revTPSS gives TiHf2S6 (space group P-3m1, no. 164) (+1% biaxial strain parallel to (0001)) a theoretical band gap of 0.63 eV. PBEsol predicts that Si3CO8 (space group C2) has an electron effective mass of 0.60 electron masses. r²SCAN gives SrCaBr2 (space group R-3m) (+1.5% uniaxial strain along [1-100]) (remark: without LO-TO splitting) a highest zone-center phonon of 151 cm⁻¹. r²SCAN gives AuCuBa2 (space group P6_3/mmc, no. 194) (+0.75% strain applied along the [1-100] axis) a lowest optical phonon at the zone centre (negative if imaginary) of 10.44 cm⁻¹. rVV10 predicts that C6H4ClNO2 (space group P1, no. 1) (P = 3 GPa) has a lowest optical phonon at the zone centre (negative if imaginary) of 86.77 cm⁻¹. BEEF-vdW gives CaZnGe (space group P63/mmc) a theoretical band gap of 0.00 eV. MS2 gives zinc silicon nitride (space group R3m, no. 160) (in the ZnGeN2 lattice) a theoretical band gap of 0.48 eV. PBEsol gives HfAgCsF6 (space group P312, no. 149) an electron effective mass of 0.68 electron masses. r²SCAN predicts that Al3Ru2Cd (space group P4/mmm, no. 123) has a density of 7.337 g/cm³, a mean distance to the nearest neighbour of 2.600 Å, a lattice constant a of 3.057 Å, a lattice constant c of 9.577 Å and a mean distance from the Cd site to its 14 nearest neighbours of 3.034 Å. MS2 predicts that PtRuMoW (space group Pmmm, no. 47) (remark: doubtful: it includes the strain energy of another functional's geometry) has a formation energy of -0.21 eV per atom. r²SCAN+rVV10 gives CrW5 (space group P4/mmm, no. 123) a density of states within about 0.2 eV of the Fermi level of 0.467 states/eV per atom. HISS gives silver hexafluoroantimonate (space group R-3, no. 148) a lowest optical phonon at the zone centre (negative if imaginary) of 29.52 cm⁻¹. r²SCAN predicts that cesium peroxide (space group Cmce, no. 64) (+2.25% strain applied along the [010] axis) has a lattice constant a of 7.535 Å, a lattice constant b of 7.880 Å, a lattice constant c of 7.147 Å, a density of 4.662 g/cm³, a mean distance to the nearest neighbour of 2.230 Å and a mean transverse strain of -0.603 %. In experiments on unstrained CsO (Immm), the density is 4.74 g/cm³ (powder, X-ray density). HSE06 predicts that In3Al2P3As2 (space group R3m) has a formation energy of -0.45 eV per atom. r²SCAN predicts that ScGe2SbSeS4 (space group Cm, no. 8) has an electron effective mass of 0.42 electron masses. r²SCAN+D3(BJ) predicts that InGaTe5 (space group Cmc21) has a density of 5.727 g/cm³, a mean distance to the nearest neighbour of 2.720 Å, a lattice constant a of 4.241 Å, a lattice constant b of 16.46 Å, a lattice constant c of 13.66 Å and a mean distance from In to its 4 nearest neighbours of 2.814 Å. r²SCAN gives SnSi2 (space group I41/amd) (-0.75% biaxial strain in the (001) plane) a volume of 24.4 Å³ per atom. PBEsol gives Ca6GeO8 (space group Fm-3m) (remark: doubtful) a hole mass (harmonic mean over directions) of 1.389 m_e. LDA gives CuRuHfMg (space group F-43m, no. 216) a formation energy of -0.23 eV per atom. SCAN gives Ge7C (space group Pmm2, no. 25) a theoretical band gap of 0.00 eV. r²SCAN+D3(BJ) gives ordered TlGaSe1.5Te0.5 (space group R3m, no. 160) a density of 6.519 g/cm³, a mean distance to the nearest neighbour of 2.604 Å, a lattice constant a of 4.018 Å, a lattice constant c of 49.88 Å and a mean distance from the Tl site to its 4 nearest neighbours of 2.729 Å. r²SCAN+SOC predicts that WAlSe2S2 (space group Cmmm) (remark: doubtful: the cell and its end members may not have kept one structure) has an energy of mixing from WAlS4 and WAlSe4 in the Cmmm structure of -23.54 meV/atom. LDA gives Ga4AlAs3N2 (space group C2) a formation energy of -0.46 eV per atom. HSE06 gives Hf2W3Pt (space group R-3m) (remark: without LO-TO splitting) a highest zone-center phonon of 253 cm⁻¹. r²SCAN+D3(BJ) gives Au2AsPO8 (space group C2) a lowest optical phonon at the zone centre (negative if imaginary) of 90.59 cm⁻¹, a mean electronic relative permittivity of 4.020 and a long-wavelength refractive index (mean over directions) of 2.005. HISS gives CoBa2O3 (space group Immm, no. 71) (remark: doubtful) a theoretical band gap of 3.02 eV. LDA predicts that half-Heusler NiZrGe (+1.5% biaxial strain parallel to (001)) has a theoretical band gap of 0.61 eV. LDA predicts that Al3GaPN3 (space group Pm, no. 6) has a formation energy of -1.03 eV per atom. PET-OMAD-S+D3(BJ) (machine-learned potential) predicts that boron monoselenide (space group R-3m, no. 166) has a volume of 15.1 Å³ per atom. r²SCAN gives Sr2Sn4Sb3As (space group Cm) a volume of 31.6 Å³ per atom. HSE06 gives copper germanium selenide (space group Cmc2_1, no. 36) (remark: doubtful: it includes the strain energy of another functional's geometry) an energy relative to the Imm2 structure of 3.24 meV/atom. r²SCAN predicts that Ga3C (space group R-3m, no. 166) has a formation energy of 0.46 eV per atom.